Simulation summary

formula & symmetry & theory & formation energy [eV per atom] & observed \\
\hline
Ca5P8 & C2/m & r2SCAN & -1.08 & - \\
BeBr4Se4Zn5 & P-42m & HSE06 & -0.95 & - \\
O4S4TiZr3 & R3 & r2SCAN & -2.66 & - \\
CsGa2Al2Sb3Te2 & P-4m2 & r²SCAN+rVV10 & -0.50 & - \\
nickel digermanide & Pnnm & r2SCAN & -0.07 & - \\
RhTe3 & Im-3 & r2SCAN & -0.18 & - \\
N3YZr2 & P-3m1 & r2SCAN & -1.96 & - \\
As4Mg & P4_12_12 & r2SCAN & -0.30 & formation enthalpy = -126 kJ/mol (298 K) \\